According to GLLB-SC, MgCd2S3 (P3m1, No. 156) (+2.4% equibiaxial strain in (0001)) has an electron effective mass of 0.21 electron masses.

At the DFT-r2SCAN level, Ba2SeF2 (I4/mmm) shows an electron effective mass of 0.87 electron masses.

At the LAK level, YAsO3 (R3m, No. 160) shows an electron effective mass of 0.85 electron masses.

At the DFT-r2SCAN level, Pb2Sn2HgTe5 (Cm, No. 8) shows an electron effective mass of 0.11 electron masses.

At the WC level, Ba2SeS2 (Cmc21, No. 36) shows an electron effective mass of 0.48 electron masses.

At the HISS level, Sr6Bi3IBr2 (C2/m, No. 12) shows an electron effective mass of 0.21 electron masses.

At the r2SCAN+D3(BJ)-ATM level, Zn8S6TeSe (Pm, No. 6) shows an electron effective mass of 0.18 electron masses.

At the r2SCAN+D3(BJ) level, Cs5RbCl2Br4 (C2/m, No. 12) shows an electron effective mass of 0.39 electron masses.

At the DFT-HSE06 level, ScRhS (F-43m, No. 216) shows an electron effective mass of 0.11 electron masses.

At the DFT-HSE06 level, Cu2GaAlSe4 (I-42m, No. 121) shows an electron effective mass of 0.14 electron masses.

At the DFT-HSE06 level, Si3N2O3 (Cmcm) (remark: doubtful: it relaxed to a cell whose proportions differ from the given one's by over 8%) shows an electron effective mass of 0.52 electron masses.

According to DFT-r2SCAN, KAuSi2 (P4/mmm, No. 123) has an electron effective mass of 0.39 electron masses.

According to DFT-r2SCAN, K2PtTe2 (Cmc21) has an electron effective mass of 0.52 electron masses.

At the r2SCAN+D3(BJ)-ATM level, Ba2CdIn2O6 (C2/m, No. 12) shows an electron effective mass of 0.38 electron masses.

According to DFT-PBEsol, Sr2AuP (R-3m, No. 166) has an electron effective mass of 0.21 electron masses.

At the OFR2 level, H2Sb2ZrO6 (P-3m1) shows an electron effective mass of 0.59 electron masses.